Computed values

According to PBEsol ΔSCF on r2SCAN+rVV10 geometries, a C atom (in a molecule with no bond to the surface; bonded to 3 F and C; one of 2 alike) of intact adsorbed hexafluoroacetylacetone (enol) on a-SiO₂ with OH coverage of 4.1 nm⁻² (coverage 0.69 × 10¹⁴ cm⁻²) (remark: not checked against measurements; one small patch, and a learned potential made the glass; the surface is metastable, as it has a lower form) has a C 1s photoelectron binding-energy shift ΔEb measured from the C of a free hexafluoroacetylacetone (Hhfac) molecule that is bonded to 3 F and C at heavy-atom distances of 1.34, 1.34, 1.34 and 1.52 Å of -0.74 eV.